Calculated properties

tetragonal Na4EuTe3 (I4/mcm, #140) by PBE => enthalpy of formation -0.99 eV per atom
orthorhombic YOsGa (Pnma, #62) by r2SCAN => enthalpy of formation -0.42 eV per atom